Calculated properties

Compound; Space group; System; Theory; Remark; Result
MoO2(OH)–OMoO2OH + H2O (aqueous Mo–O cleavage, MoO3 cluster model); -; in water alone, 1 additional explicit solvent water, hydrolytic cleavage; LC-ωPBE-D3(BJ)/SMD//B3LYP-D4; "this method missed its lab check; the change with temperature is unreliable; the metal has fewer neighbors than in many solids, so may react far more easily than its film; the metal may hold too few waters; ωB97M-V's barriers on metals are below measured ones; forms with a further bridge, which can be much lower, were left out"; "log10 of the Eyring rate per bond in s⁻¹ (80 °C, in pure water) 6.0; log10 of the Eyring rate per bond in s⁻¹ (160 °C, in pure water) 5.7"
Al on Ga's site with added H near the interface of amorphous SiO2 on β-Ga2O3(-201); -; 2.5 Å into the β-Ga2O3 from interface 1; DFT-r2SCAN; "one site in one model; not checked against measurements"; "binding energy (positive if bound) relative to a free H atom (charge +1 before and after) 4.69 eV; binding energy (positive if bound) relative to a free H atom (Fermi level at mid-gap of β-Ga2O3) 3.21 eV; binding energy (positive if bound) relative to a free H atom (Fermi level at the CBM of β-Ga2O3) 1.70 eV"
N2(ads) → 2 N(ads) on Ir(100); -; -; r2SCAN+rVV10//rev-vdW-DF2; the same calculation in rev-vdW-DF2 missed its lab check; "activation barrier from the adsorbed reactant 1.22 eV; energy of the transition state relative to the gas-phase reactant 0.40 eV"
thermal ALD of NiAl on Al-terminated NiAl(100) from Ni(CH2CHCH2)Cp, then Al(CH3CH(CH2)CH3)3; -; doses: 10 Pa for 2 s then 100 Pa for 10 s, with 5 s purges; a mean-field microkinetic model on rev-vdW-DF2 (worse than guessing on published processes); "this model missed its lab check; growth from the precursor alone may be false; the precursor already loosens a ligand as it lands; the model has no sink for the precursor's carbon, so any that stays limits growth; no growth of NiAl, with solid C favoured; that may be false, as this functional puts deposition too far uphill; the co-reactant alone keeps depositing its own metal"; "net Al growth per cycle (100 °C) 0.00 atoms/nm²; net Ni growth per cycle (100 °C) 0.00 atoms/nm²; net Al growth per cycle (200 °C) 0.00 atoms/nm²; net Ni growth per cycle (200 °C) 0.00 atoms/nm²"
HCHO* decomposition to HCO* + H* over Ru(0001) in the presence of coadsorbed ethylcyclopentadienyl (EtCp) at 1.9 nm⁻²; -; 1.59 nm² surface supercell; RPBE//rev-vdW-DF2; "not checked against measurements; an adsorbed state may be short-lived"; reaction energy (each species adsorbed separately) -0.21 eV
single Al adatom at an A step (with a square microfacet) of Ni(111); -; -; transition-state theory on r2SCAN+rVV10 with RPBE's prefactor; this method missed its lab check on barriers; "rate per path of descending the step by a hop (25 °C) 51000 s⁻¹; rate per path of descending the step by a hop (100 °C) 1.9e+06 s⁻¹; rate per path of descending the step by a hop (250 °C) 1.2e+08 s⁻¹; rate per path of descending the step by a hop (400 °C) 1.1e+09 s⁻¹"
β-Si3N4(10-10) with NH2 and NH coverages of 4.5 and 4.5 nm⁻²; -; "band of the bend of NH bonded to two Si (mixed with the antisymmetric Si-N stretch of NH bonded to two Si; 5 modes per cell) at the reacting site after the step N-H* + HfCl4 → N-HfCl3* + HCl, 1.3 nm² supercell"; rev-vdW-DF2; "not checked against measurements; the product may have lower forms"; infrared intensity (per cell, field normal to the surface) 3.0 km/mol
HfZrO4; Pc; Ti on Hf's site next to interstitial H, polar orthorhombic phase, Hf and Zr in alternate (001) planes, charge -3, spin 1, about C1 symmetry, nucleus: H with 1 Hf at 1.97 Å, 1 Zr at 1.97 Å and 2 O at 2.15 to 2.17 Å, part of the defect, 2.64 Å from the atom with the most spin; PBEsol on HSE06 geometries; -; "isotropic ¹H hyperfine coupling a -1.57 MHz; axial ¹H hyperfine coupling b (A∥ = a + 2b) 3.66 MHz; net spin on the atom (in its Voronoi cell) 0.022 electrons"
gas-phase abstraction Nb((CH3)3CN)(N(CH3)2)3 + CH3 → Nb(CH3C(CH2)(CH3)N)(N(CH3)2)3 + CH4; -; -; ωB97X-D3(BJ); -; "reaction entropy at 298 K and 1 bar 17.9 J/(mol K); zero-point contribution to the reaction enthalpy 0.4 kJ/mol"
hydroxylated monoclinic ZrO2(-111) surface (4.5 bridging OH/nm²); -; "surface Zr atom (bonded to 6 O, and to O of the adsorbate; 1.6 Å below the adsorbate-free surface's top heavy atom; one of 2 alike) beside intact adsorbed Si(nPr)(OMe)3, surface concentration Γ = 0.75 nm⁻²"; r2SCAN on r2SCAN+rVV10 geometries; a bond of the surface opens; "Bader charge of Zr (ground state) 2.66 e; Bader charge of Zr (with the core hole, counting its charge) 2.72 e; range of the initial-state Zr 3d5/2 shifts over the like atoms (highest less lowest) 0.28 eV"
one H atom in Pd(100) (substitutional site, top surface layer); -; side-of-vacancy site for H, vacancy formation energy included; BEEF-vdW on rescaled rev-vdW-DF2 geometries; the same calculation in rev-vdW-DF2 missed its lab check on pure metals; "substitution energy (H taken from gaseous ½ H2, Pd returned to solid Pd) 0.33 eV; segregation energy (from the like site 3.9 Å deep, negative if this site is favored) -0.70 eV"
wurtzite AlN; No. 186; Mn at the Al position, spin magnetic moments of 2 and 3 μB in charge states +2 and +1, respectively; DD-r2SCAN; such values missed their lab check; "relaxation energy (charge +2, from the geometry of charge +1) 0.75 eV; Huang Rhys factor (charge +2, from the geometry of charge +1) 10; effective phonon energy (charge +2, along the +2/+1 configuration coordinate) 66 meV; relaxation energy (charge +1, from the geometry of charge +2) 0.91 eV; Huang Rhys factor (charge +1, from the geometry of charge +2) 12; effective phonon energy (charge +1, along the +2/+1 configuration coordinate) 67 meV"
amorphous In-Ga-Zn oxide (In:Ga:Zn = 2:1:3); -; "In atom (bonded to 4 O; to 5 O without the defect; 2.46 Å from the defect) at an O vacancy (charge 0; the missing O was bonded to 3 In and 1 Zn; nearest metals In at 1.7 Å, Zn at 1.9 Å, In at 2.5 Å, In at 2.6 Å and In at 3.2 Å)"; DFT-r2SCAN; "such values missed their lab check, which had only other elements; a learned potential made the glass; includes a lasting rearrangement of the glass; the sign means little, as η is near 1"; "quadrupole coupling C_Q of ¹¹⁵In 264 MHz; field-gradient asymmetry η 0.94"
a-In–Ga–Zn–O with cation ratio In:Ga:Zn = 3:2:1; -; "In atom (bonded to 6 O; 3.75 Å from the defect) at an O vacancy holding two H (charge +2; as one H on metal and a hydroxyl; the missing O was bonded to 2 In and 2 Ga; nearest metals Ga at 1.7 Å, In at 2.3 Å, In at 2.4 Å, Ga at 2.6 Å and In at 3.5 Å)"; LAK on r2SCAN geometries; "such values missed their lab check, which had only other elements; a learned potential made the glass; the sign means little, as η is near 1"; quadrupole coupling C_Q of ¹¹⁵In 225 MHz
reaction Ni(CH2CHCH2)2* → Ni(CH2CHCH2)* + CH2CHCH2* on Ni-terminated δ-Ni2Si(100) (axes b < a < c) precovered with 22.9 Ni per nm²; -; 1.05 nm² surface supercell; harmonic transition-state theory on r2SCAN+rVV10//rev-vdW-DF2; "the same calculation in rev-vdW-DF2 missed its lab check on clean surfaces' barriers; may include the slab's own magnetism; no saddle, as the path falls straight to the products; may be too fast, as any rise to the separated fragments isn't counted"; log10 of the reaction probability per collision from the gas (300 °C) 0.0
a-In–Ga–Zn–O with cation ratio In:Ga:Zn = 1:4:1; -; "Ga atom (bonded to 4 O; 2.66 Å from the defect) at an O vacancy holding two H (charge +2; as one H on metal and a hydroxyl; the missing O was bonded to 1 In, 1 Ga and 1 Zn; nearest metals Ga at 2.1 Å, Zn at 2.2 Å, In at 2.7 Å, Ga at 2.8 Å and Zn at 3.1 Å)"; DFT-r2SCAN; "not checked against measurements; a learned potential made the glass; without the cell's charged background, about 0.2 eV higher per unit of positive charge; with the core hole its sign may differ"; "initial-state Ga 1s binding-energy shift (relative to its element's mean in the defect-free film) 0.12 eV; initial-state Ga 1s binding-energy shift (relative to the same atom without the defect) 0.27 eV"